Computed values

Calculations on AgGaSO in I2₁2₁2₁, orthorhombic with DFT (PBEsol) yield a ΔH_mix relative to AgGaS₂ (I4̄2d) and AgGaO₂ (I4̄2d) of 13.05 meV per atom.

With DFT (r2SCAN), we obtain for zinc-site ruthenium (Ru_{Zn}) in ilmenite-type zinc metastannate in R3̄, rhombohedral (1 of 8 replaced) a total magnetization of the cell of 0.074 μB and a maximum local spin moment of 0.057 μB.

With HSEsol, we obtain for germanium-site antimony (Sb_{Ge}) (4-fold site) in BaIrGe₃ in I4mm, tetragonal (1 of 15 replaced) an electronic DOS in a window of about ±0.4 eV centered on the Fermi energy of 0.295 states/eV per atom.

With hybrid DFT (HSE06), we obtain for Sc₅Sb₃S in P6₃/mcm, hexagonal a B0 of 88 GPa.

With hybrid DFT (HSE06), we obtain for a MgCuP(101̄0) slab in P6₃mc, hexagonal (film thickness 6.8 Å) an ionization potential of 4.69 eV.

With DFT (PBEsol), we obtain for a SrLaAu₃(001) slab in Cmcm, orthorhombic (film thickness 9.1 Å) a work function of 3.29 eV.

Calculations on a neutral missing ytterbium atom (V_{Yb}) in AlB2-type ytterbium diboride (supercell of 54 atoms, under boron-rich conditions) with DFT (r2SCAN) yield a defect formation energy of 2.35 eV.

With DFT (r2SCAN), we obtain for Cu₄Zn₂SiGeSe₆Te₂ in Pm, monoclinic a volume per atom of 22.8 Å^3/atom.

With DFT (PBEsol), we obtain for a SnGeSeTe(010) slab in R3m, rhombohedral (film thickness 6.3 Å) an ionization potential of 4.55 eV.

Calculations on tantalum-site germanium (Ge_{Ta}) in tantalum disilicide in P3₁12, trigonal (1 of 9 replaced) with DFT (PBEsol) yield an energy of substitution of 4.33 eV.

Calculations on F substituting for N in delta′-NbN in P63/mmc (5.56% F) with DFT (r2SCAN) yield an a-axis lattice constant of 2.975 Å, a lattice parameter c of 5.625 Å, a ⟨d⟩ from the doped site to its 6 NNs of 2.320 Å and a change in average atomic volume of 1.157 %.

With HISS, we obtain for Hf2VSnS8 in P2/m a theoretical E_gap of 1.11 eV.

Calculations on tellurium-site arsenic (As_{Te}) (next to 1 V and 2 Zr) in a sheet of ZrVTe₄ (1 of 24 replaced) with DFT (r2SCAN) (remark: doubtful) yield a work function of 5.28 eV.

With PET-OMat-S (machine-learned potential), we obtain for palladium-site chromium (Cr_{Pd}) in pyrite-type palladium pernitride (1 of 16 replaced) an energy of substitution of -1.10 eV.

Calculations on Ba₂SrCl₆ in Immm, orthorhombic with r2SCAN+SOC yield a volume per atom of 31.5 Å^3/atom.

With DFT (r2SCAN), we obtain for nitrogen-site sulfur (S_{N}) (site 3 of 3) in Sc₃Al₂N₅ in R3̄m, rhombohedral (1 of 20 replaced) an a-axis lattice constant of 3.095 Å, a lattice parameter c of 37.83 Å, a ⟨d⟩ from the doped site to its 6 NNs of 2.347 Å and a change in average atomic volume of 2.855 %.

With EAM (force field), we obtain for the (110) surface of NiAu4Ag in P4/mmm (8.1 Å film) a specific surface energy of 1.11 J/m2.

With optPBE-vdW, we obtain for Bi substituting for Ge in BeCdGeO4 in I-4 (1 in 5) (remark: doubtful) a theoretical largest eigenvalue gap in the neighborhood of the Fermi level of 1.103 eV.

Calculations on MgHg₂Te₃ in Cm, monoclinic with DFT (r2SCAN) yield an a-axis lattice constant of 7.991 Å, a b-axis lattice constant of 13.83 Å and a lattice parameter c of 7.585 Å.

With evGW@r2SCAN, we obtain for Sc₃Ga₄AlAs₈ in Pm, monoclinic a theoretical E_gap of 1.63 eV.

Calculations on a Ca₅Zn₄Ga(101) slab in P4/mmm, tetragonal (film thickness 3.5 Å) with vdW-DF yield a theoretical E_gap of 0.00 eV.

With r2SCAN+D3(BJ), we obtain for tantalum-site niobium (Nb_{Ta}) in Ta₂Pt₉Al in P4/mmm, tetragonal (1 of 4 replaced) an energy of substitution of 0.17 eV.

With DFT (r2SCAN), we obtain for a neutral Ga vacancy in Ag9Ga2Sn in P4/mmm (24-atom cell) an average displacement of first-nearest-neighbor atoms away from the defect site of -0.016 Å and a greatest distance moved by any host atom of 0.072 Å.

With PET-OMat-S (machine-learned potential), we obtain for ScWO₄ in Cmmm, orthorhombic (remark: doubtful: it relaxed to a cell whose proportions differ from the given one's by over 8%) a G_VRH of 85.73 GPa, a VRH-averaged elastic modulus E of 223.7 GPa, a ν (Hill average) of 0.305, a longitudinal wave speed cL in a polycrystal of 6.774 km/s, a transverse acoustic velocity vT in polycrystalline form of 3.590 km/s and a Debye characteristic temperature from elastic data of 519.2 K.

Calculations on a neutral missing oxygen atom (V_{O}) (2-fold site) in NaBi₂TaO₆ in R3, rhombohedral (40-atom host supercell) with RS-DDH yield a theoretical largest eigenvalue gap in the neighborhood of the Fermi level of 2.404 eV and a theoretical E_gap (HOMO-LUMO) of 2.404 eV.

Calculations on a Cr₃NAs(100) slab in I4/mcm, tetragonal (film thickness 7.9 Å) with DFT (r2SCAN) (remark: doubtful) yield an average nearest-neighbor distance of 2.037 Å, a slab thickness between the outermost nuclei of 7.420 Å and a minimum distance between any two atoms of 1.864 Å.

Calculations on Hg₂NCl in P6₃/mmc, hexagonal with SOGGA yield a formation energy from the elements of 0.13 eV atom⁻¹.

With hybrid DFT (HSE06), we obtain for the (100) surface of KAuCl2 in C2/m (12.2 Å film) a theoretical min. direct gap of 5.193 eV.

Calculations on zirconium-site titanium (Ti_{Zr}) in Zr₃Au₂Al in Fd3̄m, cubic (1 of 12 replaced) with DFT (r2SCAN) yield an a-axis lattice constant of 12.31 Å, a ⟨d⟩ from the doped site to its 14 NNs of 3.154 Å and a change in average atomic volume of -1.063 %.

Calculations on Sr₂PtIn₆ in P3̄m1, trigonal with HISS+SOC yield a theoretical E_gap of 0.00 eV.

With r2SCAN+SOC, we obtain for zinc-site mercury (Hg_{Zn}) in Zr₃Pt₂PdZn₃ in P31m, trigonal (1 of 9 replaced) (remark: doubtful: it includes the strain energy of another functional's geometry) an energy of substitution of 0.34 eV.

With OFR2, we obtain for neutral hydrogen in an interstitial position (Hᵢ) in MgPt₆Pd in Fm3̄m, cubic (relative to the pure elements, supercell of 32 atoms) (remark: doubtful: it includes the strain energy of another functional's geometry) a defect formation energy of 0.40 eV.